Relaxed structures from a DFT study of the aqueous half-reaction [Cu(H2O2)(O2)(H2O)4]⁺ + e⁻ ⇌ [Cu(HO2)2(H2O)3] + H2O; ligand, in any protonation state: peroxide

They can include metastable forms and fragments. Learned potentials proposed many of the starting structures.

A dissolved species (1 Cu, 8 H and 7 O atoms, charge +1, singlet), relaxed in B3LYP-D4 in a continuum of water:
16
pbc="F F F"
Cu 0.217 0.219 0.223
O -0.078 -1.19 2.573
O 0.038 0.072 2.078
O 1.063 -2.135 -0.946
O 0.608 -1.603 0.244
O -2.065 -0.047 -0.304
O 0.75 0.501 -1.665
O -0.09 2.188 0.406
H 0.835 -1.474 2.783
H 2.038 -2.131 -0.864
H -2.228 -0.902 -0.734
H -2.402 0.61 -0.933
H 0.134 1.053 -2.178
H 0.798 -0.359 -2.125
H -0.284 2.466 1.319
H 0.666 2.73 0.122

A dissolved species (1 Cu, 10 H and 8 O atoms, charge +1, singlet), relaxed in B3LYP-D4 in a continuum of water:
19
pbc="F F F"
Cu -0.083 -0.214 -0.075
O 0.977 0.756 2.339
O 1 -0.299 1.449
O -0.628 2.287 0.79
O -1.213 1.049 0.686
O -1.113 -0.205 -1.804
O -1.735 -1.844 0.614
O 1.06 -1.702 -0.792
O 1.265 1.404 -1.32
H 0.35 0.475 3.037
H -0.091 2.226 1.614
H -2.043 0.044 -1.666
H -0.739 0.494 -2.371
H -1.797 -1.876 1.581
H -1.46 -2.738 0.36
H 0.964 -1.822 -1.753
H 2.008 -1.548 -0.64
H 2.219 1.284 -1.192
H 1.057 2.231 -0.856

A dissolved species (1 Cu, 6 H and 6 O atoms, charge +1, singlet), relaxed in B3LYP-D4 in a continuum of water:
13
pbc="F F F"
Cu 0.793 -0.338 0.552
O 0.122 0.437 -1.606
O -1.253 0.061 -1.793
O 2.176 -1.446 -0.076
O 2.651 -0.295 0.363
O -0.883 -1.349 0.486
O 0.255 1.293 1.483
H 0.789 1.518 2.266
H -1.353 -1.031 -0.323
H -1.236 -0.375 -2.667
H -0.673 1.298 1.777
H 0.093 1.409 -1.698
H -1.481 -1.182 1.235

A dissolved species (1 Cu, 8 H and 7 O atoms, charge +1, singlet), relaxed in B3LYP-D4 in a continuum of water:
16
pbc="F F F"
Cu -0.283 -0.086 -0.625
O 0.21 -1.067 -2.161
O -0.019 0.194 -2.472
O 2.534 -0.607 0.912
O 2.159 0.389 -0.055
O -0.612 1.69 0.202
O -0.083 -1.284 0.934
O -2.523 -0.5 -0.755
H 2.961 -0.076 1.611
H 2.781 0.217 -0.787
H -1.448 1.73 0.699
H 0.084 1.949 0.831
H 0.858 -1.198 1.226
H -0.63 -1.02 1.693
H -2.998 -0.445 0.089
H -2.989 0.116 -1.341

A dissolved species (1 Cu, 10 H and 8 O atoms, charge +1, triplet), relaxed in B3LYP-D4 in a continuum of water:
19
pbc="F F F"
Cu 0.318 -0.355 -0.087
O -1.646 2.179 0.556
O -1.699 0.807 0.987
O 0.141 -1.935 1.091
O 0.702 -1.884 2.241
O -1.027 -1.299 -1.374
O 1.484 0.578 1.353
O 2.155 -1.146 -1.185
O 0.286 1.368 -1.224
H -2.574 2.362 0.314
H -1.59 0.886 1.953
H -1.552 -1.995 -0.944
H -1.679 -0.691 -1.76
H 1.437 -0.035 2.115
H 1.131 1.426 1.668
H 2.589 -1.858 -0.69
H 1.923 -1.548 -2.038
H -0.43 1.913 -0.828
H 0.03 1.225 -2.149

A dissolved species (1 Cu, 8 H and 7 O atoms, charge +1, triplet), relaxed in B3LYP-D4 in a continuum of water:
16
pbc="F F F"
Cu 0.533 -0.062 -0.551
O 2.062 -1.013 0.314
O 2.157 -2.269 0.123
O -0.835 -0.356 1.379
O -0.747 0.831 2.186
O 1.21 1.617 0.406
O 0.114 -1.729 -1.61
O -0.833 1.036 -1.642
H 0.614 -2.46 -1.195
H -1.792 -0.422 1.199
H -0.534 0.47 3.068
H 0.642 1.669 1.206
H 1.051 2.44 -0.084
H -0.819 -2.003 -1.623
H -1.275 1.737 -1.135
H -1.55 0.515 -2.042

A dissolved species (1 Cu, 6 H and 6 O atoms, charge +1, triplet), relaxed in B3LYP-D4 in a continuum of water:
13
pbc="F F F"
Cu -0.488 -0.102 -0.104
O -3.108 -1.071 -0.722
O -2.495 -0.013 -0.463
O 2.156 1.211 0.669
O 1.673 -0.051 0.183
O -0.465 1.889 0.053
O -0.447 -2.085 -0.217
H -1.256 -2.467 -0.602
H 2.847 1.431 0.015
H 2.017 -0.691 0.836
H -1.14 2.282 0.631
H 0.406 2.154 0.412
H 0.3 -2.488 -0.691

A dissolved species (1 Cu, 10 H and 8 O atoms, charge +1, triplet), relaxed in B3LYP-D4 in a continuum of water:
19
pbc="F F F"
Cu 0.291 -0.359 0.025
O -2.017 1.881 0.569
O -1.476 0.846 1.407
O 0.224 -1.988 1.155
O 1.011 -2.044 2.164
O -1.331 -1.193 -0.994
O 1.729 0.436 1.285
O 1.884 -1.205 -1.374
O 0.159 1.417 -1.03
H -2.086 2.638 1.181
H -2.242 0.254 1.529
H -1.611 -0.668 -1.762
H -1.164 -2.085 -1.341
H 1.809 -0.239 1.992
H 1.463 1.258 1.729
H 1.507 -1.588 -2.182
H 2.489 -0.515 -1.689
H -0.647 1.857 -0.681
H 0.007 1.298 -1.982
